Simulation summary

| Formula | Symmetry | Case | Theory | Remark | Result |
|---|---|---|---|---|---|
| reactant complex of the gas-phase protolysis MoCp2Cl2 + HI → MoCpCl2I + CpH | - | singlet spin state | PW6B95-D3(BJ)//ωB97X-D3(BJ) | not checked against measurements | enthalpy at 298 K relative to the separated reactants -35.8 kJ/mol |
| reaction Al(N(CH3)2)3* → Al(N(CH3)2)2* + N(CH3)2* on Al-terminated θ-CuAl2(001) precovered with 21.9 Cu per nm² | - | slab area 1.83 × 10⁻¹⁴ cm² per cell | r2SCAN+rVV10//rev-vdW-DF2 | the same calculation in rev-vdW-DF2 missed its lab check on clean surfaces' barriers; the surface itself rearranges; the layer has a lower arrangement that the search missed; the layer rearranges into a lower form than its reference; the layer is metastable | activation barrier from the adsorbed reactant 0.69 eV |
| [Zr(C2H3O2)2(H2O)4]2+ (solvent: water) | - | dodecahedral, singlet, ligand bound by 4 carboxyl O; ligand, in any protonation state: acetate | B3LYP-D4/C-PCM with no outer waters | - | highest harmonic wavenumber 3811 cm-1 |
| clean silver (111) surface | - | ordered monolayer of the alcohol C12H26O (R-OH → RO* + ½ H2, R = dodecyl), 3.97 molecules/nm², 2 per cell | BEEF-vdW on rev-vdW-DF2 geometries | not checked against measurements | reaction energy per molecule (from the uncoated surface and the gas, negative if favourable) -0.35 eV; work function of the uncoated surface 4.67 eV |
| In-Ga-Zn oxide (amorphous, 2:3:1 metal atomic ratio) | - | O atom (of a hydroxyl; neighbours Ga at 1.97 Å (which has 5 O), Ga at 1.97 Å (5 O); H at 0.974 Å; 0.97 Å from the defect) at interstitial H (charge +1; as a hydroxyl; nearest metals Ga at 2.4 Å, Ga at 2.5 Å, Ga at 2.9 Å, Ga at 2.9 Å and In at 3.4 Å), broadened by 1 eV, energy scale aligned to the experimental peak of ZnO | LAK with a full core hole on r2SCAN geometries | not checked against measurements; a learned potential made the glass | peak cross-section of the O K-edge absorption (1st of 2 peaks) 1.70 Mb; peak cross-section of the O K-edge absorption (2nd of 2 peaks) 0.74 Mb |
| alpha-aluminum(III) oxide | - | Hf_{Al}-Hf_{Al} complex, charge -2, atom: O with 2 Al at 1.72 to 1.84 Å and 2 Hf at 2.02 Å, 2.0 Å from the defect | r2SCAN ΔSCF | such values missed their lab check | core-level O 1s binding-energy shift (relative to the perfect crystal) -1.54 eV; initial-state part of the O 1s shift (relative to the perfect crystal) -1.28 eV; final-state (screening) part of the O 1s shift (relative to the perfect crystal) -0.26 eV |
| hexagonal gallium mononitride | - | Mn_{Ga}-Sn_{Ga} complex, total spin moment of 4 μB in the +1 charge state and 5 μB in the 0 charge state | hybrid DFT (HSE06) | such barriers missed their lab check, and real ones can be far lower | classical capture barrier from the configuration-coordinate curves (electron capture at charge +1) 0.53 eV; Marcus capture barrier (electron capture at charge +1) 0.61 eV; Marcus capture barrier (hole capture at charge 0) 0.10 eV |
| the gas-phase dissociation Hf(NHtBu)(OMe)3 → Hf(OMe)3 + NHtBu | - | - | ωB97M-V//ωB97X-D3(BJ) | not checked against measurements | bond dissociation energy at 0 K 4.35 eV |
| beta-trisilicon tetranitride | P6_3/m | Ag_{i}, charge 0, spin 1/2, about C3h symmetry, nucleus: Si with 4 N at 1.72 to 1.77 Å, 2.71 Å from the atom with the most spin, mean of 3 alike | r2SCAN on HSE06 geometries | the isotropic part lacks core polarization | isotropic ²⁹Si hyperfine coupling a 5.42 MHz; axial ²⁹Si hyperfine coupling b (A∥ = a + 2b) -1.10 MHz |
| SiH2I adsorbed on Si-terminated tetragonal MoSi2(112) precovered with 3.6 (Cp) per nm² | - | slab area 1.65 × 10⁻¹⁴ cm² per cell | optB88-vdW//rev-vdW-DF2 | the same calculation in rev-vdW-DF2 missed its lab check on clean surfaces; the layer rearranges into a higher form than its reference, and a lower one may exist; the search may have missed a lower arrangement of the layer | formation energy (against SiH4(g), HI(g) and H2(g)) -0.84 eV |
| amorphous Ga-Zn-O with Ga:Zn = 5:1 | - | O atom (bonded to 2 Ga and 1 Zn; 3.32 Å from the defect) at an O vacancy holding two H (charge 0; as two H on metals; the missing O was bonded to 3 Ga; nearest metals Ga at 1.7 Å, Ga at 1.9 Å, Ga at 2.1 Å, Zn at 2.9 Å and Ga at 3.0 Å) | DFT (r2SCAN) | such values missed their lab check; a learned potential made the glass | quadrupole coupling C_Q of ¹⁷O 4.90 MHz; field-gradient asymmetry η 0.81 |
| initially bare rutile GeO2(110), after replacing 5.6 O per nm² by 2 Cl each | - | 1.07 nm² cell | r2SCAN+rVV10 | a rebuilt layer, which a real surface needn't reach; sensitive to the slab's thickness | highest occupied level of the slab's upper half (relative to vacuum) -7.75 eV; lowest unoccupied level of the slab's upper half (relative to vacuum) -4.41 eV |
| Ga-vacancy defect near the interface of a pseudomorphically strained Al0.25Ga0.75N epilayer on GaN(0001) | - | Ga-polar (0001) GaN/Al0.25Ga0.75N interface 1, 4.2 Å into the Al0.25Ga0.75N, site with 4 N bonds | HISS | one site in one model; the same calculation in HSE06 missed its lab check | transition level above valence band of GaN (0/-1) 1.69 eV; transition level above valence band of GaN (-1/-2) 2.20 eV; transition level above valence band of GaN (-2/-3) 2.67 eV |
| Sn substituting for one Ti atom in the outermost layer of the Si/Ti-terminated C54-TiSi2(131) surface | - | indexed with a < b < c | RPBE on rescaled rev-vdW-DF2 geometries | the same calculation in rev-vdW-DF2 missed its lab check on pure metals | substitution energy (Sn taken from solid α-Sn, Ti returned to solid Ti) 1.06 eV; segregation energy (from the like site 4.6 Å deep, negative if this site is favored) -3.01 eV |
| rock salt magnesium monoxide | - | P_{i}, q = -1, n_def = 1 × 10²⁰ cm⁻³, no scattering by free carriers | r2SCAN + T-matrix and Boltzmann transport | this method missed its lab check on dopants that give free carriers; the defect's scattering is probably a little low | reduction of the lattice thermal conductivity at 300 K 42 %; added thermal resistivity at 300 K 14 m K/kW |
| amorphous InGaZnO4 with 6.9 OH per nm² | - | band of the antisymmetric C-H stretch of CH3 bonded to Sn (6 modes per cell) at the reacting site before the step O-SnMe3* + H2O → O-SnMe2(OH)* + CH4 (earlier: SnMe4 binds at O-H and loses Me as CH4), 1.2 nm² cell | rev-vdW-DF2 | not checked against measurements; one small patch, and a learned potential made the glass | infrared intensity (per cell, field normal to the surface) 6.1 km/mol |
| monoclinic hafnium(IV) oxide | P2_1/c | N_{O}-Ta_{Hf} complex, O site, CN = 3 (Hf), d_avg = 2.08 Å, M = 1 μB (q = +3), 0 μB (q = +2), metastable at q = +2 | DD-r2SCAN | one charge is never the lowest (negative U); the pair isn't bound at some charges; the host also self-traps holes; such values missed their lab check | vertical emission energy if radiative (hole capture at charge +2) 0.92 eV; vertical photoionization energy (hole release from charge +3) 3.61 eV |
| 4H-carborundum | P6_3mc | Mg_{Si}-S_{C} complex, 4H polytype, charge +1, spin 1/2, on the quasi-cubic site of C and the quasi-cubic site of Si, about C1 symmetry, nucleus: S with 3 Si at 2.16 to 2.17 Å and 1 Mg at 2.36 Å, part of the defect, 3.29 Å from the atom with the most spin | r2SCAN on HSE06 geometries | - | quadrupole coupling eQVzz/h of ³³S 12.3 MHz; net spin on the atom (in its Voronoi cell) 0.005 electrons |
| the reaction Al(CH3)2Cl* → Al(CH3)2* + Cl* on Al-terminated Al3Ti(110) precovered with 8.6 Br per nm² | - | 1.4 nm² cell | harmonic transition-state theory on RPBE//rev-vdW-DF2 | the layer has a lower arrangement that the search missed; the surface itself rearranges; counts from the reactant's rearranged layer; the top may be too high, as its layer is in a higher form than the reactant's; may include a further rebuilding of the surface; may be too fast, as any rise to the separated fragments isn't counted | log10 of the reaction probability per collision from the gas (300 °C, if the layer doesn't block it) -25.1 |
| diamond (carbon) | - | Mg_{C}-Sn_{C} complex, charge -1, spin 1/2, about C1 symmetry, nucleus: C with 4 C at 1.45 to 1.55 Å, 4.37 Å from the atom with the most spin | DD-PBE0 on HSE06 geometries | - | isotropic ¹³C hyperfine coupling a 19.4 MHz; axial ¹³C hyperfine coupling b (A∥ = a + 2b) 1.37 MHz; net spin on the atom (in its Voronoi cell) 0.015 electrons |
| cubic zinc monosulfide | - | Pb_{Zn}, total spin moment of 0 μB in the +2 charge state and 1 μB in the +1 charge state | DFT (r2SCAN) | - | mass-weighted displacement ΔQ between the charge states (+2/+1) 1.91 amu^½ Å; largest displacement of an atom between the charge states (+2/+1) 0.12 Å |
| zinc-blende InP | F-43m | W on In's site, neutral, 1 unpaired electron, 1e20 defects/cm³ | r2SCAN + T-matrix and Boltzmann transport | this method missed its lab check; leaves out scattering by the defect's spin or reorientation; sensitive to a small gap between the defect's levels | mean phonon-defect scattering rate from the force-constant change alone (0.5 THz) 0.034 ns⁻¹; mean phonon-defect scattering rate from the force-constant change alone (1 THz) 0.79 ns⁻¹; mean phonon-defect scattering rate from the force-constant change alone (1.5 THz) 16 ns⁻¹; mean phonon-defect scattering rate from the force-constant change alone (2 THz) 65 ns⁻¹; mean phonon-defect scattering rate from the force-constant change alone (3 THz) 53 ns⁻¹ |
| amorphous In-Ga-Zn oxide (In:Ga:Zn = 2:1:3) | - | O atom (bonded to 2 In, 1 Ga and 1 Zn; 3.36 Å from the defect) at an O vacancy (charge 0; the missing O was bonded to 2 In and 1 Zn; nearest metals In at 2.0 Å, Zn at 2.3 Å, In at 2.6 Å, Zn at 2.6 Å and In at 3.0 Å) | DFT (r2SCAN) | such values missed their lab check; a learned potential made the glass; it may ionize in a larger cell | quadrupole coupling C_Q of ¹⁷O -2.71 MHz; field-gradient asymmetry η 0.89 |
| (Si2Ga)≡N• dangling bond near the Si3N4/polar Al0.25Ga0.75N interfaces | - | 1.1 Å into the amorphous Si3N4 from interface 1, the metal face, (0001), of Al0.25Ga0.75N against Si3N4, total charge 0, reaction: N• + H2 → N-H + H | RPBE | one path at one site in one model; not checked against measurements | reaction energy from separated reactants to separated products 0.86 eV |